DFT results

tetragonal Ti3Pt3Ge2C (space group I-4m2) by PET-OMAD-S (machine-learned potential) -> isotropic shear modulus μ (Hill approximation) 28.30 GPa, isotropic Young's modulus in the Voigt–Reuss–Hill (VRH) scheme 80.42 GPa, elastic stiffness constant C11 232.1 GPa, elastic stiffness constant C12 110.0 GPa, elastic stiffness constant C13 163.3 GPa, elastic stiffness constant C33 191.5 GPa
rhombohedral Zr2CSn (space group R-3m) by MACE-MPA-0 (machine-learned potential) -> isotropic shear modulus μ (Hill approximation) 69.01 GPa, isotropic Young's modulus in the Voigt–Reuss–Hill (VRH) scheme 174.5 GPa, elastic stiffness constant C11 261.0 GPa, elastic stiffness constant C12 95.71 GPa, elastic stiffness constant C13 55.47 GPa, elastic stiffness constant C33 195.6 GPa [observed: Zr2CSn (211 MAX phase, P63/mmc): Young's modulus = 178 GPa]
Sn4Se5S3 (space group Cm) by MACE-MPA-0 (machine-learned potential) -> isotropic shear modulus μ (Hill approximation) 20.65 GPa, isotropic Young's modulus in the Voigt–Reuss–Hill (VRH) scheme 51.59 GPa, maximum zone-centre vibrational frequency of the computational cell 268.3 cm^-1, E_mix (ref. SnS2 and SnSe2, both Fd-3m) 4.188 meV per atom, Poisson's ratio (Voigt–Reuss–Hill average) 0.249, longitudinal sound speed in the polycrystalline material 3.494 km/s
Ca3Sr3As4P2 (space group P-62m) by PBEsol -> isotropic shear modulus μ (Hill approximation) 28.72 GPa, isotropic Young's modulus in the Voigt–Reuss–Hill (VRH) scheme 71.93 GPa, elastic stiffness constant C11 89.01 GPa, elastic stiffness constant C12 37.24 GPa, elastic stiffness constant C13 26.35 GPa, elastic stiffness constant C33 79.80 GPa